DFT results

β-Ga2O3 (C2/m, monoclinic), carbon–iron complex (C_O–Fe_Ga), charge +1, spin 2, on the Ga site with 6 O at a mean 2.00 Å and the O site with 3 Ga at a mean 1.87 Å, about Cs symmetry, nucleus: Fe with 5 O at 1.93 to 2.10 Å and 1 C at 2.09 Å, part of the defect and with the most spin by r²SCAN on HSE06 geometries (remark: may be spin-contaminated) => net spin on the atom (in its Voronoi cell) 3.813 electrons
wurtzite AlN (P6_3mc, hexagonal), scandium–yttrium complex (Sc_Al–Y_Al), charge 0, atom: N with 2 Al at 1.84 Å, 1 Sc at 2.04 Å and 1 Y at 2.16 Å, 2.0 Å from the defect by PBEsol ΔSCF on r²SCAN geometries (remark: such values missed their lab check) => core-level N 1s binding-energy shift (relative to the perfect crystal) -0.68 eV
sinoite (Si2N2O), nitrogen–nitrogen complex (N_O–N_O), charge -1, spin 1/2, about Cs symmetry, nucleus: N with 2 Si at 1.62 Å, part of the defect, 4.02 Å from the atom with the most spin by HSE06 hybrid DFT (remark: this charge is never the stable one) => principal ¹⁴N hyperfine value (smallest in size) 1.00 MHz, principal ¹⁴N hyperfine value (middle in size) 1.03 MHz, principal ¹⁴N hyperfine value (largest in size) 2.51 MHz, core-polarization part of the isotropic ¹⁴N hyperfine coupling -0.40 MHz
bare GaN(10-10), C atom (in CH3; bonded to 3 H, and to Ga of the surface; one of 2 alike) of reacted AlMe3 (split into CH3Al (on Ga and N) and 2 × CH3 (on Ga)), coverage 1.01 per nm² by HSE06 ΔSCF on r²SCAN+rVV10 geometries (remark: its lab check passed, but had no case like this; other products may be lower) => core-level C 1s binding energy (from the vacuum level of the adsorbate-free surface, calibrated to one measured line) 288.35 eV
an α-In2Se3-type monolayer of In2Se2Te (Se-In-Te-In-Se from the bottom), relaxed from a polar start, fourfold metal below and sixfold above by r²SCAN+rVV10 (remark: not checked against measurements; another form is lower than the polar one) => In-Se distance (In with 4 neighbors) 2.66 Å, In-Te distance (In with 4 neighbors) 2.71 Å, In-Se distance (In with 6 neighbors) 2.70 Å, In-Te distance (In with 6 neighbors) 3.02 Å
interstitially dissolved boron just under the stepped (211) face of rhodium, 1.4 B atoms/nm², most stable site 2.15 to 4.3 Å deep by rev-vdW-DF2 => largest displacement of a host atom 0.19 Å, strain energy of the host lattice 0.78 eV
Si(110) with a single hydrogen atom chemisorbed on each first-layer silicon atom, etch step Cl2(g) → Cl (on a further Si) + Cl (on the site's own Si and its neighbour Si), with the surface's Si-Si and Si-Si parted (the first reaction of Cl2 near the Si-Si back bond of (*Si)(*SiH)2SiCl), 1.25 nm² cell by rev-vdW-DF2//r²SCAN+rVV10 (remark: r2SCAN+rVV10 missed its lab check on barriers; a lower path may exist; another bond may react more easily) => activation barrier (from the adsorbed state) 0.54 eV, transition-state energy (relative to the separated reactants) 0.31 eV, reverse barrier 0.89 eV, overall barrier (largest rise from any state to a later one) 0.54 eV
the reaction IrH(CO)4* → Ir(CO)4* + H* on Ir(111) precovered with 7.8 O per nm², 1.03 nm² cell by harmonic transition-state theory on RPBE//rev-vdW-DF2 (remark: the layer rearranges into a higher form than its reference, and a lower one may exist; an adsorbed state may be short-lived; may be too fast, as any rise to the separated fragments isn't counted; the reactant is unbound in this method, so this means little) => log10 of the forward rate constant in s⁻¹ (200 °C) 12.5, log10 of the forward rate constant in s⁻¹ (300 °C) 12.6, log10 of the forward rate constant in s⁻¹ (400 °C) 12.6
interstitial H near the interfaces of ZrO2 over SiO2 on Si(001), 1.4 Å into the amorphous SiO2 from interface 2, the first interface of SiO2 with ZrO2, bonded to 1 O at charge +1, bonded to 3 Zr at charge -1 by TASK (remark: one site in one model; its depth differs with its charge; the same calculation in HSE06 missed its lab check) => transition level above valence band of Si (+1/-1) 0.51 eV
bare tetragonal SrTiO3(001), TiO2-ended, ordered monolayer of the phosphonic acid C12H27O3P (R-PO(OH)2 → RPO3H* + H*, R = dodecyl, H* on a surface anion) by rev-vdW-DF2 (remark: this kind of calculation missed its lab check; at one density or more, a proton has passed between the heads, so the equation gives their average form) => packing density with the lowest energy per molecule (out of 2.2, 3.3 and 4.95) 3.30 molecules/nm²
SiH2Cl2* → SiHCl2* + H* on Si-terminated IrSi(011) (b < a < c) with 5.1 F nm⁻² preadsorbed, 1.57 nm² cell by harmonic transition-state theory on rev-vdW-DF2 (remark: this method missed its lab check on clean surfaces' barriers) => log10 of the backward rate constant in s⁻¹ (300 °C, per site at unit coverages) 0.7
NiCl2 on the Ni/Si-terminated (111) surface of NiSi at an initial H coverage of 2.6 atoms nm⁻², 1.16 nm² cell by r²SCAN+rVV10//rev-vdW-DF2 (remark: the same calculation in rev-vdW-DF2 missed its lab check on clean surfaces; the layer rearranges into a higher form than its reference, and a lower one may exist; it may split as it lands) => adsorption energy (negative if bound) -3.90 eV, change in adsorption energy from the clean surface (positive if weaker) 0.15 eV